DFT results

intermetallic Rh4CoNi5 (No. 12), (100) surface plane, slab thickness = 6.4 Å by r²SCAN => E_surf 2.31 J/m²
intermetallic FePt2 (No. 139), (001) surface plane, slab thickness = 11.3 Å by GGA-PBEsol => vacuum work function 5.25 eV
SrS2O6 (No. 146), nanosheet, number of layers: 3 by N12-SX => ionisation energy 9.12 eV
Sn4Ge5Si7 (P3m1), neutral Si vacancy (site 2 of 7), 48-atom cell by r²SCAN (remark: doubtful: the moment doesn't fit the electron count, so bands are partly filled on this k-mesh) => net spin magnetisation per cell 0.667 μB, maximum local spin moment 0.123 μB
SrMg2Ag4, (100) film, about 11 Å thick (on the ordered crystal's own axes) by LDA => vacuum work function 3.87 eV
intermetallic RuPtNi2Al2 (No. 99) by v2-sregTM => electronic DOS in a window of about ±0.4 eV centered on the Fermi energy 0.861 states/eV per atom
BaAu3Si (I4mm), Pt substituting for Au (9-fold site), 1 in 15 by HISS => electronic DOS in a window of about ±0.4 eV centered on the Fermi energy 0.329 states/eV per atom
Hf3Sn2Se5Te5 (P1), neutral Te vacancy (site 3 of 5), 30-atom cell by HISS => electronic DOS in a window of about ±0.4 eV centered on the Fermi energy 0.155 states/eV per atom
Sc3BiTe2 (scandium bismuth telluride) (No. 139), (110) surface plane, slab thickness = 11.7 Å by r2SCAN-L => vacuum work function 3.50 eV
BeAl2Te4 (beryllium aluminum telluride) (No. 82), V_Al^{×} (site 2 of 2), 35 atoms per supercell by r²SCAN => computed largest spacing between adjacent energy levels near the Fermi level 1.141 eV, computed energy gap between occupied and unoccupied states 0.000 eV
NaLiScSbS4 (P2/m) by GGA-PBEsol => reciprocal of the direction-averaged inverse hole effective mass 0.298 m0, arithmetic mean of the Voigt and Reuss shear moduli 32.81 GPa, Young's modulus (Voigt–Reuss–Hill average) 81.29 GPa, maximum zone-centre phonon frequency ω_max of the modelled cell 311.8 cm^-1, mixing enthalpy with respect to P2/m Na2ScSbS4 and P2/m Li2ScSbS4 0.228 meV/atom, Voigt-Reuss-Hill Poisson ratio ν_VRH 0.239
Y2Sc3SiTe5 (No. 12) by MACE-MPA-0 (machine-learned potential) => volume 29.0 Å3/atom